When the aqueous conversion of [Hf(C4H4O6)(H2O)6]²⁺ (square antiprismatic, singlet, ligand bound by 1 alcohol O and 1 carboxyl O, protonated at alcohol O and carboxyl O) to [Hf(C4H4O6)(H2O)5]²⁺ (dodecahedral, singlet, ligand bound by 1 alcohol OH and 2 carboxyl O, protonated at alcohol O and coordinated alcohol O) (balanced by liquid water; ligand, in any protonation state: L-tartrate) is calculated with ωB97M-V/SMD//B3LYP-D4 with no outer waters (remark: not checked against measurements), the standard Gibbs energy change at 25 °C is -0.6 kJ/mol.
When the reaction O-H* + HfCpCl3 → O-Hf(C5H5)Cl2* + HCl (HfCpCl3 = trichloro(cyclopentadienyl)hafnium) at a full inhibitor layer of bis(dimethylamino)dimethylsilane (bound by SiMe2(NMe2)2 + H* → SiC4H12N* + C2H7N; 2.1 per nm²), less one molecule per cell, on amorphous SiO2 surface with an OH density of 4.1 nm⁻² (1.45 nm² of surface per supercell) is calculated with r2SCAN+rVV10 (remark: one patch of a glass that a learned potential made; the reference layer relaxed to a lower form; the slab has a lower form), the Bader charge of the reacting O atom at the transition state is -1.50 e, the Bader charge of the reacting H atom at the transition state is 0.43 e, the Bader charge of the reacting Hf atom at the transition state is 2.40 e and the Bader charge of the reacting Cl atom at the transition state is -0.47 e.
We ran transition-state theory on rev-vdW-DF2//r2SCAN+rVV10 on the reaction Hf(NMe2)4 → C8H23HfN4* + H* (by C-H scission, on the surface's metal atoms; Hf(NMe2)4 = tetrakis(dimethylamido)hafnium) on Mo(110), with half a layer of O in threefold hollows (2×1) (1.12 nm² cell, gas at 10 Pa) (remark: this method missed its lab check on sticking probabilities; a lower path may exist; crowded by its periodic images; other bonds change too; the adsorbed molecule has a nearly broken bond; with estimated vibrations) and found that its Arrhenius activation energy of the reaction from the adsorbed state (250 °C) is 0.75 eV and its log10 of the rate constant of the reaction from the adsorbed state in s⁻¹ (250 °C) is 5.4.
When an O atom (bonded to 1 In, 1 Ga and 2 Zn; 2.82 Å from the defect) at interstitial H (charge -1; as H on metal; nearest metals Zn at 1.7 Å, Zn at 1.7 Å, Zn at 2.4 Å, Zn at 2.5 Å and Zn at 3.0 Å) in amorphous InGaZnO4 generated with a cooling rate of 270 K/ps is calculated with LAK on r2SCAN geometries (remark: such values missed their lab check; a learned potential made the glass; usually not the lowest form at this charge), the quadrupole coupling C_Q of ¹⁷O is 3.38 MHz.
We ran r2SCAN+rVV10 on Al_6/m-HfO2(-111) (clean surface) (best structure from the search, no reaction with the substrate) (remark: this method missed its lab check; rests on an intact structure that is metastable against reacting with the surface) and found that its binding energy per atom against isolated adatoms (positive if bound) is 0.60 eV and its energy to detach one atom as an isolated adatom is 0.91 eV.
When the reaction Si-O + H2O → Si-OH + H-O of one molecule with one Si-O bond in porous low-k organosilicate glass (SiCOH) with two methyl groups per three Si atoms (simulated as Si27C18O45H54) (3-bond average, typical sites) is calculated with rev-vdW-DF2 on r2SCAN+rVV10 geometries (remark: barely checked against measurements; the glass is a bond-switching model; probably about 0.2 eV too low, to judge by coupled cluster on molecules), the transition-state energy (relative to the free gas and the empty glass) is 1.33 eV and the activation barrier (from the molecule's lowest state beside the bond) is 1.65 eV.
When S on the N site at the 180° domain boundary on the (10-10) plane in wurtzite AlN (inversion domain boundary of zigzag IDB* type, charge state +1, wall area per defect 93 Å²) is calculated with r2SCAN on r2SCAN+rVV10 geometries (remark: not checked against measurements; uncorrected for its images' field, which can attract the wall), the size of its energy difference between the two domains is 0.000 eV.
When gaseous Zr(NMe2)4 (name: tetrakis(dimethylamido)zirconium (TDMAZ)) is calculated with ωB97X-D3(BJ), the Hirshfeld charge on the Zr atom is 0.67 e and the Hirshfeld charge on each dimethylamido ligand is -0.17 e.
We ran r2SCAN+rVV10 on the removal of one surface atom as Ni(g) on Br-covered NiAl(110) at a coverage of 1.1 Br atoms/nm², starting from the clean surface (periodic surface cell, 0.92 nm² in area) (remark: not checked against measurements; an upper bound) and found that its removal energy (at the easiest site found, with any ligands taken from the surface) is 5.49 eV.
When adsorbed SiH2N(CH3)2 on Ni/Si-terminated NiSi(111) is calculated with rev-vdW-DF2, the net Bader charge on the adsorbate is -0.12 e, the work function change on adsorption (one adsorbate per 1.16 nm²) is -0.84 eV and the highest harmonic wavenumber of the adsorbate is 3034 cm-1.
We ran transition-state theory on optB88-vdW//r2SCAN+rVV10 (no better than guessing on published processes) on the initial uptake of RuO4 after the inhibitor trimethoxy(phenyl)silane (100 Pa; a layer with a one-molecule gap in each cell wherever it stays) on clean (100) face of TiN versus amorphous Si3N4 carrying 4.3 NH2 and 4.3 NH groups per square nanometer (precursor pressure of 10 Pa) (remark: r2SCAN+rVV10 missed its lab check on sticking probabilities; first steps on ideal surfaces, not a film's selectivity; one patch of a glass that a learned potential made; the limits are for a further step that takes 1 s or no time; the slab has a lower form; this approach missed its lab check on selectivity; uptake on TiN(100) may be too high) and found that its lower limit of log10 of the uptake rate on TiN(100) over that on Si3N4 (350 °C) is 6.7 and its upper limit of log10 of the uptake rate on TiN(100) over that on Si3N4 (350 °C) is 8.4.
When Si3H8 on Si-terminated NiSi2(111) is calculated with r2SCAN+rVV10//rev-vdW-DF2 (remark: the same calculation in rev-vdW-DF2 missed its lab check), the adsorption energy (negative if bound) is -0.51 eV and the formation energy (against SiH4(g) and H2(g)) is -0.32 eV.
When the gas-phase reaction SiH2Et2 → SiH2Et + Et is calculated with a collision-limit estimate on PBE0-D3(BJ) (remark: not checked against measurements), the log10 of an upper bound on the high-pressure rate constant in s⁻¹ (200 °C) is -17.5, the log10 of an upper bound on the high-pressure rate constant in s⁻¹ (300 °C) is -10.9 and the log10 of an upper bound on the high-pressure rate constant in s⁻¹ (400 °C) is -6.3.
We ran GGA-PBEsol on the band of the umbrella of CH3 bonded to C (3 modes per cell) at the reacting site after the step Si-H* + Hf(NEtMe)4 → Si-Hf(NEtMe)3* + HNEtMe on hydrogen-terminated silicon (111) with one hydrogen atom on every surface atom (computational cell 1.2 nm² in area) (remark: not checked against measurements; the product may have lower forms; rough, from few k-points) and found that its infrared intensity (per cell, summed over both in-plane directions) is 91 km/mol.
We ran r2SCAN with a full core hole on an O atom (of a hydroxyl; neighbours Zn at 1.93 Å (which has 4 O), Zn at 2.05 Å (5 O), Zn at 2.06 Å (4 O); H at 0.984 Å; 0.98 Å from the defect) at interstitial H (charge +1; as a hydroxyl; nearest metals Zn at 2.3 Å, Zn at 2.6 Å, Zn at 2.6 Å, In at 2.7 Å and In at 2.8 Å) in amorphous 1:1:2 indium-gallium-zinc oxide (broadening of 1 eV, energy axis shifted so the ZnO peak matches experiment) (remark: not checked against measurements; a learned potential made the glass) and found that its peak cross-section of the O K-edge absorption (the only peak) is 1.34 Mb.
We ran r²SCAN on hexagonal trisilicon tetranitride (space group P63/m, No. 176) (β-Si3N4 structure, uniaxial compression along [0001], all other stress components relaxed) (remark: on a k-mesh that may miss the band edges) and found that its calculated band gap (at 0% compressive strain) is 4.99 eV, its calculated band gap (at 0.8% compressive strain) is 5.18 eV, its calculated band gap (at 2% compressive strain) is 5.24 eV, its calculated band gap (at 4% compressive strain) is 4.97 eV, its calculated band gap (at 6% compressive strain) is 4.62 eV and its calculated band gap (at 8% compressive strain) is 4.25 eV.